{"compound": "ZrW2Mo5", "space_group": "I4/mmm", "method": "HSE06", "elastic constant C33 [GPa]": 475.9, "elastic constant C44 [GPa]": 96.37, "Poisson's ratio (Hill average)": 0.305, "longitudinal speed of sound in a polycrystal [km/s]": 5.878, "transverse speed of sound in a polycrystal [km/s]": 3.112, "elastic Debye temperature [K]": 410.3}
{"compound": "LuOs2Si2", "space_group": "I4/mmm", "method": "PBEsol", "elastic constant C33 [GPa]": 291.5, "elastic constant C44 [GPa]": 81.18, "highest zone-centre vibration of the computed cell [cm⁻¹]": 470.8, "Poisson's ratio (Hill average)": 0.308, "longitudinal speed of sound in a polycrystal [km/s]": 4.923, "transverse speed of sound in a polycrystal [km/s]": 2.592}
{"compound": "MoRh2Al3", "space_group": "P4/mmm", "method": "HSE06", "elastic constant C33 [GPa]": 301.3, "elastic constant C44 [GPa]": 121.8, "Poisson's ratio (Hill average)": 0.316}
{"compound": "ordered FeSi0.5Ge0.5", "space_group": "P4/mmm", "method": "HSE06", "elastic constant C33 [GPa]": 502.5, "elastic constant C44 [GPa]": 33.63, "Poisson's ratio (Hill average)": 0.373, "longitudinal speed of sound in a polycrystal [km/s]": 6.548, "transverse speed of sound in a polycrystal [km/s]": 2.951, "elastic Debye temperature [K]": 450.0}
{"compound": "Ta2NbWC3", "space_group": "R3m", "method": "PBEsol", "elastic constant C33 [GPa]": 527.6, "elastic constant C44 [GPa]": 143.9, "Poisson's ratio (Hill average)": 0.280, "longitudinal speed of sound in a polycrystal [km/s]": 6.220, "transverse speed of sound in a polycrystal [km/s]": 3.440, "elastic Debye temperature [K]": 500.6}
{"compound": "LaYGa2Si2", "space_group": "P-3m1", "method": "PBEsol", "elastic constant C33 [GPa]": 91.80, "elastic constant C44 [GPa]": 76.38, "Drude plasma energy (mean over directions) [eV]": 2.905, "Drude plasma energy (in the basal plane) [eV]": 3.108, "Drude plasma energy (along c) [eV]": 2.447, "resistivity times mean free path, ρλ (mean over directions) [10⁻¹⁶ Ω m²]": 33.85}
{"compound": "Ta8Ge3C", "space_group": "P422", "method": "PBEsol", "elastic constant C33 [GPa]": 295.6, "elastic constant C44 [GPa]": 110.0, "Poisson's ratio (Hill average)": 0.299, "longitudinal speed of sound in a polycrystal [km/s]": 4.940, "transverse speed of sound in a polycrystal [km/s]": 2.644, "elastic Debye temperature [K]": 352.1}
{"compound": "NbPdSi", "space_group": "P-62m", "method": "PBEsol", "elastic constant C33 [GPa]": 293.9, "elastic constant C44 [GPa]": 130.1, "Poisson's ratio (Hill average)": 0.289, "longitudinal speed of sound in a polycrystal [km/s]": 6.438, "transverse speed of sound in a polycrystal [km/s]": 3.509, "elastic Debye temperature [K]": 473.9}
{"compound": "BeAu2SiTe4", "space_group": "I-4", "method": "PBEsol", "elastic constant C33 [GPa]": 76.30, "elastic constant C44 [GPa]": 32.08, "Poisson's ratio (Hill average)": 0.322, "longitudinal speed of sound in a polycrystal [km/s]": 3.579, "transverse speed of sound in a polycrystal [km/s]": 1.833, "elastic Debye temperature [K]": 204.2}
{"compound": "Cs2PbF6", "space_group": "P-3m1", "method": "vdW-DF3-opt2", "elastic constant C33 [GPa]": 34.85, "elastic constant C44 [GPa]": 14.88, "Poisson's ratio (Hill average)": 0.291, "longitudinal speed of sound in a polycrystal [km/s]": 2.792, "transverse speed of sound in a polycrystal [km/s]": 1.516, "elastic Debye temperature [K]": 187.0}
{"compound": "ZnPbBi2", "space_group": "I-42d", "method": "PBEsol", "elastic constant C33 [GPa]": 49.80, "elastic constant C44 [GPa]": 16.71, "Poisson's ratio (Hill average)": 0.351, "longitudinal speed of sound in a polycrystal [km/s]": 2.582, "transverse speed of sound in a polycrystal [km/s]": 1.237, "elastic Debye temperature [K]": 126.1}
{"compound": "ordered Cd0.8Mg0.2Te", "space_group": "R-3m", "method": "PBEsol", "elastic constant C33 [GPa]": 79.33, "elastic constant C44 [GPa]": 25.61, "Poisson's ratio (Hill average)": 0.323, "longitudinal speed of sound in a polycrystal [km/s]": 3.492, "transverse speed of sound in a polycrystal [km/s]": 1.786, "elastic Debye temperature [K]": 199.1}
{"compound": "MgAu5Al", "space_group": "P4/mmm", "method": "PBEsol", "elastic constant C33 [GPa]": 158.8, "elastic constant C44 [GPa]": 54.51, "Poisson's ratio (Hill average)": 0.390, "longitudinal speed of sound in a polycrystal [km/s]": 3.475, "transverse speed of sound in a polycrystal [km/s]": 1.478, "elastic Debye temperature [K]": 191.8}
{"compound": "CaSnTe2", "space_group": "P4/mmm", "method": "PBEsol", "elastic constant C33 [GPa]": 115.2, "elastic constant C44 [GPa]": 12.74, "Poisson's ratio (Hill average)": 0.265, "longitudinal speed of sound in a polycrystal [km/s]": 3.749, "transverse speed of sound in a polycrystal [km/s]": 2.121, "elastic Debye temperature [K]": 222.9}
{"compound": "Sc2Al3", "space_group": "P4/m", "method": "PBEsol", "elastic constant C33 [GPa]": 110.0, "elastic constant C44 [GPa]": 80.23, "Poisson's ratio (Hill average)": 0.224, "longitudinal speed of sound in a polycrystal [km/s]": 7.108, "transverse speed of sound in a polycrystal [km/s]": 4.240, "elastic Debye temperature [K]": 530.2}
{"compound": "ScZrNi4Ga2", "space_group": "P-6m2", "method": "PBEsol", "elastic constant C33 [GPa]": 218.6, "elastic constant C44 [GPa]": 52.54, "Poisson's ratio (Hill average)": 0.329, "longitudinal speed of sound in a polycrystal [km/s]": 5.505, "transverse speed of sound in a polycrystal [km/s]": 2.778, "elastic Debye temperature [K]": 384.0}